First-principles data

| formula | space group | case | method | remark | result |
|---|---|---|---|---|---|
| Hf2TiMoC2N2 | C2, monoclinic | - | r2SCAN meta-GGA | - | unit-cell edge length a 6.278 Å; b 8.983 Å; unit cell dimension c 4.428 Å; crystal density 10.37 g cm⁻³; average nearest-neighbour interatomic distance 2.181 Å; average distance from Ti to its 6 nearest neighbors 2.221 Å |
| Ag3AsS4 | Pmn21 | Zn substituting for As, 1 in 4 | r2SCAN+D3(BJ) | - | substitution energy 0.95 eV |
| Au2AgAl | P4/mmm, tetragonal | - | DFT (PBEsol) | - | bulk modulus B_0 141 GPa |
| TiV3N | P4/mmm, tetragonal | - | HISS | - | calculated E_gap 0.00 eV |
| ScZr8 | P6/mmm, hexagonal | - | HSE06 hybrid DFT | doubtful: it includes the strain energy of another functional's geometry | formation energy per atom -0.03 eV/atom |
| Sc6SiSe3S2(010) slab | C2/m, monoclinic | t_film = 16.8 Å | HSEsol | - | work function 2.79 eV |
| Ag2HgSiS2Se2 | C2, monoclinic | - | HISS | - | calculated widest band gap in the vicinity of the Fermi level 1.692 eV; calculated HOMO-LUMO energy gap ΔE_HL 1.692 eV |
| CdHgZn2Se4 | Pm, monoclinic | - | HSE12s | doubtful: it includes the strain energy of another functional's geometry | mixing energy relative to HgZnSe2 and CdZnSe2 in the Pmn21 structure 0.015 meV per atom |
| Y5RuAg4 | - | (101) film, about 10 Å thick (on the ordered crystal's own axes) | HSE06 hybrid DFT | - | DOS within ~0.2 eV of E_F 0.602 states/eV per atom |
| Ba2Ca2SbBiS | I4mm | (100) surface, 5.2 Å film | mBEEF | - | CBM depth below vacuum 1.89 eV |
| HfTiS2Se2 | Pm, monoclinic | nanosheet, 2 ML | rVV10 | - | calculated E_gap 0.00 eV |
| CaY2Cu | P4/mmm, tetragonal | gold incorporated on the copper sublattice (Au_Cu), substitution level 1/8 | DFT (PBEsol) | - | DOS within ~0.4 eV of E_F 1.254 states/eV per atom |
| TiNbC2 | P4/mmm, tetragonal | - | DFT (PBEsol) | - | formation energy per atom -0.81 eV/atom |
| InCoTiS3 | P2_1/m, monoclinic | zirconium incorporated on the titanium sublattice (Zr_Ti), substitution level 1/6 | r2SCAN meta-GGA | - | DOS within ~0.4 eV of E_F 0.246 states/eV per atom; spin polarization near the Fermi level -45.53 %; total magnetic moment per cell 11.45 μ_B; largest single-site spin moment (m_max) 1.912 μ_B |
| Sc4HfN4 | I4/m, tetragonal | tantalum incorporated on the hafnium sublattice (Ta_Hf), substitution level 1/4 | PET-OMat-S (machine-learned potential) | - | substitution energy 1.03 eV |
| Hf3Se4Te2 | C2/m, monoclinic | neutral selenium interstitial (Se_i), 27 atoms/cell | r2SCAN+D3(BJ) | - | maximum change in position of a host atom 2.408 Å |
| BaPdO3(10-10) slab | P6_3mc, hexagonal | t_film = 9.8 Å | r2SCAN+D3(BJ) | - | surface energy γ 0.71 J m-2 |
| YZnNiGe2(100) slab | I-4m2, tetragonal | t_film = 8.0 Å | HSE06 hybrid DFT | - | calculated E_gap 0.00 eV |
| GdNbO4 | C2/c | Na substituting for Nb, 1 in 4 | TASK | - | total magnetic moment per cell 24 μ_B; largest single-site spin moment (m_max) 6.749 μ_B |
| gamma2-Mn5Al8 | R3m, rhombohedral | lithium incorporated on the aluminum sublattice (Li_Al) (next to 7 Al and 5 Mn), substitution level 1/16 | r2SCAN+rVV10 | - | DOS within ~0.4 eV of E_F 0.472 states/eV per atom; spin polarization near the Fermi level -27.63 %; total magnetic moment per cell 28.95 μ_B; largest single-site spin moment (m_max) 3.358 μ_B |
| Pd3V2S8 | P-3m1 | sheet, 3 layers | HSE06+D3 | - | ionisation energy 7.39 eV |
| MnGaGe | P4/nmm, tetragonal | nickel incorporated on the germanium sublattice (Ni_Ge), substitution level 1/8 | DFT (PBEsol) | - | substitution energy -0.09 eV |
| full-Heusler ScPd2Pb(110) slab | - | t_film = 9.3 Å | DFT-LDA | - | DOS within ~0.2 eV of E_F 0.622 states/eV per atom |
| SnGe(001) slab | Pmma, orthorhombic | H-capped slab of thickness 6.2 Å | DFT-LDA | - | CBM depth below vacuum 4.08 eV |